Computed values

Q: What does GGA-PBE give for LaY in P6_3/mmc, No. 194?
A: The density ρ is 5.49 g/cm^3, the decomposition energy ΔEd (compound minus competing phases) is -4 meV atom⁻¹, the E_coh is 4.22 eV/atom and the DOS at EF is 1.47 per eV per atom.